{"compound": "coherently strained Al0.25Ga0.75As on GaAs(001)", "system": "Al atom (bonded to 4 As at 2.45 Å; 6.4 Å into the Al0.25Ga0.75As from the interface) in a stack", "method": "hybrid DFT (HSE06)", "remark": "one small model of the interface; the alloy is an ordered stand-in", "ground-state Al partial charge from intrinsic atomic orbitals [e]": 0.31}
{"compound": "amorphous Al2O3 with 7.2 OH per nm²", "system": "inhibitor layer of iodoethane (bound by EtI + H* → C2H5* + HI), 1.11 nm² cell, 0.9 molecules per nm²", "method": "r²SCAN+rVV10", "remark": "one patch of a glass that a learned potential made; the slab has a lower form", "highest occupied Kohn-Sham eigenvalue of the slab, measured from the vacuum level [eV]": -6.65, "conduction-band edge of the slab with respect to the vacuum level [eV]": -2.03}
{"compound": "unimolecular decomposition of ScBr3(g) to ScBr2(g) and Br(g)", "method": "ωB97M-V//ωB97X-D3(BJ)", "remark": "not checked against measurements; unsure, as CCSD(T) disagrees", "bond dissociation energy D_0 [eV]": 4.24}
{"compound": "SiOCH model surface of methylated a-SiO2 (2.8 Si-CH3/nm², 1.4 OH/nm²)", "system": "reaction O-H* + Ru(tmm)(CO)3 → O-Ru(CO)3(tmm·H)* (Ru(tmm)(CO)3 = tricarbonyl(trimethylenemethane)ruthenium) at a full inhibitor layer of tris(dimethylamino)(methyl)silane (bound by SiMe(NMe2)3 + H* → SiC5H15N2* + C2H7N; 0.7 per nm²), surface cell area 1.45 nm², p = 10 Pa", "method": "transition-state theory on HSE06-D3(BJ)//r²SCAN+rVV10", "remark": "not checked against measurements; one patch of a glass that a learned potential made; the product can fall back, so it assumes a further step that takes 1 s; the slab may have a lower form; with estimated vibrations", "log10 of the net rate per site in s⁻¹ at 150 °C, ignoring competing reactions": -18.8, "log10 of the net rate per site in s⁻¹ at 250 °C, ignoring competing reactions": -17.9, "log10 of the net rate per site in s⁻¹ at 350 °C, ignoring competing reactions": -17.2}
{"compound": "bixbyite In2O3", "space_group": "Ia-3", "system": "Cu on In's site, in its lowest form at each charge", "method": "hybrid DFT (HSE06)", "remark": "the supercell may bias an open shell's anisotropy; not checked against measurements", "minimum principal component of the elastic dipole tensor for q = 0 (positive = expansive) [eV]": -9.7, "intermediate eigenvalue of the elastic dipole tensor in charge state 0 (positive for lattice expansion) [eV]": -9.7, "highest principal component of the elastic dipole tensor, P_max (charge state 0, positive for expansion of the host) [eV]": -7.9}
{"compound": "aqueous-phase ligand exchange between [B(OH)3] and C2H5NO2 yielding [B(C2H4NO2)(OH)2] + H2O", "system": "ligand, in any protonation state: glycinate", "method": "ωB97M-V/SMD//B3LYP-D4 with 12 explicit outer waters plus a DLPNO-CCSD(T) correction found without them", "remark": "not checked against measurements, and ωB97M-V/SMD's mean absolute error on binding constants is 1.8 log units", "logarithm of the equilibrium constant (log_10 K) at 25 °C": -2.4}
{"compound": "rock-salt zirconium nitride", "space_group": "Fm-3m", "system": "diffusion of Zr-site Ta via Zr vacancies, path: the lowest for long-range travel", "method": "RPBE", "remark": "a rival form or path lies close; not checked against measurements", "volume of migration, defined as +∂E_m/∂p [Å^3]": 10.0, "rate of change of the diffusion barrier with equibiaxial tensile strain in the (001) plane, lowest value over orientations [meV/%]": -342, "dE_m/dε for in-plane biaxial strain, (001) plane (ε > 0 in tension, max. over orientations) [meV/%]": -175, "lower limit over orientations of the slope of hopping barrier versus tensile strain, uniaxial loading along [100] [meV/%]": -141, "(∂E_m/∂ε)_max over orientations, uniaxial stress along [100], tension positive [meV/%]": -3}
{"compound": "individual gold adatom on the surface of monolayer 1T-HfS2", "system": "not reacted with the substrate", "method": "HSE06+D3(BJ)//r²SCAN+rVV10", "remark": "the same calculation in r2SCAN+rVV10 missed its lab check; rests on an intact structure that is metastable against reacting with the surface; the program warned about an electronic state", "atomic binding energy to the surface, referenced to the atom in vacuum (positive if bound) [eV]": 1.05}
{"compound": "disilicon dinitride oxide", "space_group": "Cmc21", "system": "Al replacing Si, under the most favourable growth conditions for the dopant, Δμ_Al = -2.48 eV and Δμ_Si = -1.6 eV relative to the elemental phases", "method": "r²SCAN with HSE06 band edges", "remark": "not checked against measurements", "formation energy at the VBM for charge state -1 [eV]": 3.89, "formation energy with the Fermi level at midgap [eV]": 0.58}
{"compound": "Zr4Al3", "space_group": "P6/mmm", "system": "0.2 at.% excess Zr", "method": "PBEsol + transition-state theory with r²SCAN vibrations", "remark": "the same calculation in r2SCAN missed its lab check on diffusion in compounds; leaves out a mechanism that could be faster; a lower path may exist", "local Arrhenius slope −k_B ∂ln D/∂(1/T) at 300 °C for net-transport, non-tracer D of Al within the basal plane [eV]": 2.28, "common logarithm of the basal-plane net-transport diffusivity (not the tracer value) of aluminum in cm²/s at 100 °C": -34.2, "common logarithm of the basal-plane net-transport diffusivity (not the tracer value) of aluminum in cm²/s at 300 °C": -23.5, "common logarithm of the basal-plane net-transport diffusivity (not the tracer value) of aluminum in cm²/s at 400 °C": -20.5}
{"compound": "a-InGaZnO (In:Ga:Zn = 2:1:1)", "system": "Ga atom (bonded to 5 O; 2.68 Å from the defect) at interstitial H (charge -1; as a hydroxyl; nearest metals Zn at 2.5 Å, Zn at 2.6 Å, Ga at 2.7 Å, In at 2.8 Å and Ga at 3.0 Å)", "method": "DFT (r2SCAN)", "remark": "not checked against measurements; a learned potential made the glass; the structure isn't a minimum in HSE06; metals trap two of the electrons, and in HSE06 such forms are almost never as stable as charge +1; includes a lasting rearrangement of the glass; without the cell's charged background, about 0.2 eV higher per unit of positive charge; with the core hole its sign may differ", "Ga 1s XPS binding energy shift (initial-state approximation) referenced to the mean of all Ga sites in the defect-free film [eV]": 0.19, "initial-state gallium 1s core-electron binding energy minus that of the same atom without the defect [eV]": 0.28}
{"compound": "amorphous In-Ga oxide (In:Ga = 3:1)", "system": "O atom (bonded to 4 In; 2.76 Å from the defect) at an O vacancy (charge +2; the missing O was bonded to 3 In; nearest metals In at 2.2 Å, In at 2.3 Å, In at 2.3 Å, In at 3.6 Å and In at 3.6 Å)", "method": "HSE06 on r²SCAN geometries", "remark": "such values missed their lab check; a learned potential made the glass", "electric quadrupole coupling constant C_Q of the O-17 nucleus [MHz]": 3.84}
{"compound": "substitutional F at the O site in a-InGaZnO with In:Ga:Zn = 2:2:1", "system": "at an O site originally bonded to In at 2.12 Å, Zn at 2.13 Å, In at 2.19 Å, In at 2.25 Å, Fermi level at the conduction band minimum, against ½F2 and ½O2", "method": "DFT (r2SCAN)", "remark": "a learned potential made the glass; not checked against measurements; one site in one model", "formation energy in charge state +1 [eV]": -1.70}
{"compound": "YAG (YAG)", "space_group": "Ia-3d", "system": "Ti replacing Y", "method": "hybrid DFT (HSE06)", "nearest-neighbour distance d_NN of Ti (neighbour: O), charge +1 [Å]": 2.02, "magnitude of the Ti displacement from its lattice site for defect charge +1 [Å]": 0.41, "nearest-neighbour distance d_NN of Ti (neighbour: O), charge 0 [Å]": 2.17, "magnitude of the Ti displacement from its lattice site for defect charge 0 [Å]": 0.01, "nearest-neighbour distance d_NN of Ti (neighbour: O), charge -1 [Å]": 2.30, "magnitude of the Ti displacement from its lattice site for defect charge -1 [Å]": 0.01}
{"compound": "aluminum", "space_group": "Fm-3m", "system": "S_Al at the unstable stacking fault along the 1/6[11-2] slip path on (111)", "method": "PBEsol on r²SCAN geometries", "remark": "not checked against measurements; a lower structure may be missing", "E_seg at the site nearest the fault plane, negative for binding [eV]": -0.238}
{"compound": "CH3Cl adsorbed on Ni/Si-terminated NiSi(111)", "method": "rev-vdW-DF2", "adsorption-induced change in zero-point energy [eV]": 0.02, "Bader net charge Q_ads [e]": 0.02, "ΔΦ (after minus before adsorption) at one adsorbate per 1.16 nm² [eV]": -0.54, "highest unscaled harmonic adsorbate frequency ω_max [cm-1]": 3084}
{"compound": "SnO2 (P42/mnm) with a substitutional lead concentration of 1.7×10²¹ cm⁻³ (6.25% of the tin positions)", "system": "periodic charge-neutral doping, pristine r2SCAN lattice constants, SOC not included", "method": "TASK on r²SCAN geometries", "remark": "not checked against measurements", "doping-induced shift of the lowest level of the split conduction band edge [eV]": -0.276, "spectral weight carried by the lowest level arising from the conduction-band-edge splitting [%]": 91, "dopant-induced shift of the second-lowest CBM sublevel [eV]": 1.965, "spectral weight of the second-lowest sublevel of the split CBM [%]": 7}
{"compound": "monoclinic HfO2", "space_group": "P21/c", "system": "Ta on Hf's site, charge +1", "method": "DFT (PBEsol)", "separation between tantalum and its 5th closest neighboring oxygen atom [Å]": 2.08, "spring constant along the line from tantalum to the 5th closest oxygen atom [eV/Å²]": 4.7, "separation between tantalum and its 6th closest neighboring oxygen atom [Å]": 2.16, "spring constant along the line from tantalum to the 6th closest oxygen atom [eV/Å²]": 2.0, "separation between tantalum and its 7th closest neighboring oxygen atom [Å]": 2.18, "spring constant along the line from tantalum to the 7th closest oxygen atom [eV/Å²]": -0.7}
{"compound": "pristine W(110)", "system": "ordered monolayer of the alkyne C20H38 (R-C≡CH → RCC* + ½ H2, R = octadecyl), 3.54 × 10¹⁴ molecules/cm², 1 per cell", "method": "r²SCAN+rVV10 on rev-vdW-DF2 geometries", "remark": "not checked against measurements", "grafting energy per molecule from the vapour onto the ungrafted surface (favourable when negative) [eV]": -5.62, "WF of the uncoated surface [eV]": 5.01}
{"compound": "unfunctionalized hexagonal La2O3(0001)", "system": "reaction La(HCOO)3* + 3 H* (on O) → La vacancy holding 3 H + La(HCOO)3(g) at a top La atom (originally bonded to 6 O), lateral cell area of 1.20 nm²", "method": "rev-vdW-DF2//r²SCAN+rVV10", "remark": "not checked against measurements", "desorption energy of the etching product [eV]": 4.24}
{"compound": "product complex for the gas-phase ligand-exchange reaction Ga(C2H5)3 + SiH2Cl2 → Ga(C2H5)2Cl + SiH2ClCH2CH3", "system": "total electron spin 0", "method": "ωB97M-V//ωB97X-D3(BJ)", "remark": "not checked against measurements", "ΔH(298 K) relative to separated reactants [kJ mol⁻¹]": -111.1}
{"compound": "conversion of [Cu(C2H3O2)(H2O)] to [Cu(C2H3O2)2]⁻ in water by uptake of one C2H3O2⁻ anion and loss of H2O", "system": "ligand, in any protonation state: acetate", "method": "DLPNO-CCSD(T)/CBS//B3LYP-D4 plus ωB97M-V/SMD solvation with no outer waters", "remark": "the same calculation in ωB97M-V/SMD missed its lab check; the method's mean absolute error on like measurements is 9.5 log units", "log stability constant (log₁₀ K) at 25 °C": 5.7}
{"compound": "pristine Mo(110)", "system": "surface Mo atom (bonded to 10 Mo, and to O of the adsorbate; level with the adsorbate-free surface's top heavy atom; one of 2 alike) beside reacted SOCl2 (split into S (on Mo), O (on Mo) and 2 × Cl (on Mo)), coverage = 0.89/nm2", "method": "r²SCAN ΔSCF on r²SCAN+rVV10 geometries", "remark": "other products may be lower", "Mo 3d5/2 XPS peak position on a Fermi-referenced binding-energy scale calibrated with one measured line [eV]": 227.87, "Mo 3d5/2 binding energy shift relative to the substrate peak [eV]": -0.03, "initial-state contribution to the Mo 3d5/2 core-level shift relative to the substrate peak [eV]": 0.05, "ΔBE_final(Mo 3d5/2) vs. substrate peak [eV]": -0.08}
{"compound": "amorphous InGaZnO4 (cooled at 3 K/ps)", "system": "Zn atom (neighbours O at 1.95, 1.95, 1.96 and 2.00 Å; nearest metal In at 3.00 Å; 4.76 Å from the defect) at an O vacancy (charge +1; the missing O was bonded to 2 Ga and 1 Zn; nearest metals Ga at 1.8 Å, Zn at 2.0 Å, Ga at 2.6 Å, Ga at 3.0 Å and Zn at 3.5 Å)", "method": "LAK on r²SCAN geometries", "remark": "a learned potential made the glass; this form is never the stable one in HSE06", "s-orbital spin population in the atom's PAW sphere [electrons]": 0.003, "p-orbital spin population in the atom's PAW sphere [electrons]": 0.003, "d component of the site-projected spin magnetisation (PAW sphere) [electrons]": 0.004}